Simulation summary

Task: estimate the r²SCAN result for the intermetallic PdBe₃ (213) surface in I4/mmm.
Answer: electron work function 4.80 eV

Task: estimate the r²SCAN result for Y at infinite dilution in Zr₆N₅ (zirconium nitride) in C2/m.
Answer: dilute heat of solution of Y -0.07 eV, enthalpy of solution of Y at saturation 0.25 eV and Y-induced volume change per dopant atom 4.1 Å^3

Q: What does r²SCAN give for the (210) surface of HfZr2O in Pnna (remark: on (210))?
A: The DFT-r2SCAN reaction barrier for N₂ dissociation starting from the free molecule and clean surface is 0.00 eV.

Task: estimate the r²SCAN result for a C interstitial defect in intermetallic TiW₇ in Im3̄m.
Answer: binding energy of a single interstitial C atom -0.88 eV, volume change on inserting one C atom 7.9 Å^3 and ΔM_tot of the cell on adding one C atom 0.00 Bohr magnetons

Q: What does r2SCAN+rVV10 give for CdIn4Sb4S in R3m?
A: The density ρ is 5.51 g/cm3, the energy relative to competing phases is 36 meV/atom and the energy of cohesion is 2.90 eV/atom.

Q: What does r²SCAN give for the (111) surface of beta1-Cu3Al in Fm-3m?
A: The electron work function is 4.46 eV.

Task: estimate the r2SCAN+rVV10 result for intermetallic YAg₂ in I4/mmm.
Answer: density ρ 8.08 g/cm3, energy relative to competing phases -34 meV/atom, energy of cohesion 3.87 eV/atom and DOS at E_F 0.38 per eV per atom

Q: What does r²SCAN give for Ti2TaO6 in P42/mnm?
A: The V/N is 11.0 Å3/atom.

Q: What does r²SCAN give for intermetallic Hf₃Co₈Cu in R3m?
A: The highest magnetic moment on any atom is 1.68 Bohr magnetons, the J_s is 0.72 T, the magnitude of the spin polarisation of the Fermi-level density of states is 53 % and the energy by which FM order is favored over the best competing order is 56 meV per magnetic atom.

Q: What does the study of doping limits (r2SCAN, against HSE06's band edges) give for Ca₂Cl₅Cs₃I₂ in I4/mmm?
A: The n-type doping limit below the CBM is 0.24 eV and the p-type pinning level E_pin − E_VBM is 0.37 eV.

Task: estimate the HSE result for scandium tellurate (Sc₂TeO₆) in P321.
Answer: calculated band-gap energy 4.99 eV

Q: What does r²SCAN give for the intermetallic Fe₂Ir (021) surface in Cmcm?
A: The electron work function is 3.96 eV.